Calculated properties

When Zn_Hf point defect close to the interface of amorphous HfO2 on amorphous In3GaZn2O8 (0.1 Å into the amorphous In3GaZn2O8 from interface 1, at a site bonded to 6 O) is calculated with HSE06 (remark: one site in one model; a metastable level; the glass itself may hold the carrier; involves a charge at which the stack's own anions bond to each other; this method missed its lab check; includes rebonding), the ΔQ between the relaxed geometries of charge states 0 and -1 is 13.2 amu^½ Å.

When Sn on Si's site next to interstitial F in diamond cubic Si [Fd-3m] (net spin 0 μB at charge +1 and 1 μB at charge 0, in a metastable form at charge +1) is calculated with HSE06 (remark: it has rearranged away from the named sites; one charge is never the lowest (negative U); the pair isn't bound at some charges), the mass-weighted atomic displacement between the relaxed +1 and 0 charge states is 3.08 amu^½ Å and the largest single-atom relaxation between charge states +1 and 0 is 0.38 angstrom.

When Mg on Al's site in alpha-Al2O3 [R-3c] (net spin 1 μB at charge 0 and 0 μB at charge -1) is calculated with r2SCAN (remark: depends on the cell's size), the mass-weighted atomic displacement between the relaxed 0 and -1 charge states is 0.31 amu^½ Å and the largest single-atom relaxation between charge states 0 and -1 is 0.02 angstrom.

We ran r2SCAN on a substitutional nitrogen impurity at the oxygen site (NO) in ordered Hf0.5Zr0.5O2 [Pc] (on the O site with 2 Hf + 2 Zr neighbours at a mean 2.19 Å, net spin 1 μB at charge +6 and 0 μB at charge +5) (remark: it has rearranged away from the named sites; one charge is never the lowest (negative U); an unsure charge correction; one charge would lose its carrier to a band; a lower structure may be missing) and found that its mass-weighted atomic displacement between the relaxed +6 and +5 charge states is 2.79 amu^½ Å and its largest single-atom relaxation between charge states +6 and +5 is 0.14 angstrom.

When a substitutional zinc impurity at the gallium site (ZnGa) in monoclinic Ga2O3 (on the Ga site with 4 O neighbours at a mean 1.84 Å, net spin 1 μB at charge 0 and 0 μB at charge -1, in a metastable form at charge -1) is calculated with r2SCAN, the mass-weighted atomic displacement between the relaxed 0 and -1 charge states is 1.03 amu^½ Å and the largest single-atom relaxation between charge states 0 and -1 is 0.05 angstrom.

We ran HSE06 on a pair made of a substitutional carbon impurity at the oxygen site and a substitutional silicon impurity at the hafnium site (CO–SiHf) in monoclinic HfO2 (on the O site with 4 Hf neighbours at a mean 2.20 Å, net spin 1 μB at charge -1 and 0 μB at charge -2) (remark: one charge is never the lowest (negative U)) and found that its mass-weighted atomic displacement between the relaxed -1 and -2 charge states is 2.59 amu^½ Å and its largest single-atom relaxation between charge states -1 and -2 is 0.12 angstrom.

We ran r2SCAN on C on Si's site next to F on O's site in alpha-quartz SiO2 [P3221] (net spin 0 μB at charge +1 and 1 μB at charge 0, in a metastable form at charge +1) (remark: it has rearranged away from the named sites) and found that its mass-weighted atomic displacement between the relaxed +1 and 0 charge states is 2.18 amu^½ Å and its largest single-atom relaxation between charge states +1 and 0 is 0.28 angstrom.

We ran HISS on a pair made of a substitutional silicon impurity at the aluminum site and a vacancy on the nitrogen sublattice (SiAl–VN) in wurtzite AlN [P6_3mc] (net spin 0 μB at charge 0 and 1 μB at charge -1) and found that its mass-weighted atomic displacement between the relaxed 0 and -1 charge states is 1.64 amu^½ Å and its largest single-atom relaxation between charge states 0 and -1 is 0.20 angstrom.

When Ir on In's site in bixbyite In2O3 [Ia-3] (on the In site with 6 O neighbours at a mean 2.18 Å, net spin 1 μB at charge +1 and 0 μB at charge 0) is calculated with r2SCAN, the mass-weighted atomic displacement between the relaxed +1 and 0 charge states is 1.31 amu^½ Å and the largest single-atom relaxation between charge states +1 and 0 is 0.09 angstrom.

We ran r2SCAN on a vacancy on the beryllium sublattice (VBe) in wurtzite BeO (net spin 2 μB at charge 0 and 1 μB at charge -1) and found that its mass-weighted atomic displacement between the relaxed 0 and -1 charge states is 0.52 amu^½ Å and its largest single-atom relaxation between charge states 0 and -1 is 0.05 angstrom.

When Cl on C's site next to a vacancy of Si in 4H-SiC [P63mc] (on the hexagonal site of C and the quasi-cubic site of Si, net spin 1 μB at charge 0 and 0 μB at charge -1) is calculated with HISS, the mass-weighted atomic displacement between the relaxed 0 and -1 charge states is 0.84 amu^½ Å and the largest single-atom relaxation between charge states 0 and -1 is 0.08 angstrom.

We ran r2SCAN on a substitutional chromium impurity at the aluminum site (CrAl) in rhombohedral AlLaO3 [R-3c] (net spin 2 μB at charge +1 and 3 μB at charge 0) and found that its mass-weighted atomic displacement between the relaxed +1 and 0 charge states is 1.61 amu^½ Å and its largest single-atom relaxation between charge states +1 and 0 is 0.08 angstrom.